Calculations on smithsonite (ZnCO3) with HISS yield a computed bandgap energy Eg from HISS of 6.86 eV and a computed smallest vertical gap relative to the band gap Eg, both from HISS of 0.98 eV.